VHf3S8 (space group #10), neutral Hf vacancy (Vac_Hf) (site 3 of 3), 24-atom cell; DFT-r2SCAN; N(E) within ~0.4 eV of EF 0.249 states/eV per atom; electron spin polarization in an energy window around EF -54.56 %; total magnetic moment per cell 1.967 μB; largest single-site spin moment (m_max) 0.660 μB
SnPd2Sc2 (space group #127); DFT-r2SCAN; N(E) within ~0.4 eV of EF 0.481 states/eV per atom
Mn4V3Si (space group #166), As replacing Si (As_Si), 1 in 4; DFT-PBEsol; N(E) within ~0.4 eV of EF 0.613 states/eV per atom; electron spin polarization in an energy window around EF -21.94 %; total magnetic moment per cell 2.827 μB; largest single-site spin moment (m_max) 0.404 μB
CrPdO4 (space group #109), vanadium replacing Cr, 1 in 4; DFT-PBEsol; N(E) within ~0.4 eV of EF 0.436 states/eV per atom; electron spin polarization in an energy window around EF 42.70 %; total magnetic moment per cell 6.612 μB; largest single-site spin moment (m_max) 1.676 μB
Tl9Pd13 (space group #164), neutral Tl vacancy (V_Tl) (site 2 of 3), 44-atom cell; DFT-HSE06; N(E) within ~0.4 eV of EF 0.309 states/eV per atom
Ir3Ca5O12 (space group #189), In replacing Ir (In_Ir), 1 in 6; rev-vdW-DF2; N(E) within ~0.4 eV of EF 0.585 states/eV per atom
ZnCo2RhSc4 (space group #166), Pt replacing Rh (Pt_Rh), 1 in 4; DFT-PBEsol; N(E) within ~0.4 eV of EF 0.587 states/eV per atom; electron spin polarization in an energy window around EF 1.70 %; total magnetic moment per cell 0.831 μB; largest single-site spin moment (m_max) 0.192 μB
In3MgCa2Sr2 (space group #160); DFT-r2SCAN; N(E) within ~0.4 eV of EF 0.512 states/eV per atom; shear modulus (VRH average) 20.00 GPa; E_Hill 49.50 GPa; E_mix (ref. Sr4MgIn3 and Ca4MgIn3, both R-3m) 8.737 meV per atom; isotropic Poisson ratio (VRH) 0.238; longitudinal wave speed cL in a polycrystal 3.747 km s⁻¹